Simulation summary

Crystal  Space group  System  Functional  Remark  Formation energy from the elements [eV atom⁻¹]  experimental value
Ge2TeSe  P4/mmm  -  PET-MAD-S 1.6 (machine-learned potential)  doubtful: it includes the strain energy of another functional's geometry  0.0  -
TlNiTi3O8  Cm  -  PBE+U  -  -2.7  -
VMoS4  P-6m2  -  BLYP  doubtful: it includes the strain energy of another functional's geometry  -0.7  -
CoNiSi4  R-3m  -  DFT-PBEsol  -  -0.5  -
W8Cr2Re5  P4_2/mnm  -  DFT-PBE  -  0.1  -
SnMgO2  -  atomically thin sheet  DFT-PBE  -  -1.7  -
w-BN  P63mc  -  PBEsol+D3(BJ)  -  -1.4  formation enthalpy -262 kJ/mol, or -1.36 eV/atom (w-BN (wurtzitic), 298 K, derived from measured w-BN to h-BN transformation enthalpy, differential scanning calorimetry)
ScAl2B5N8  Cm  -  DFT-PBEsol  -  -1.0  -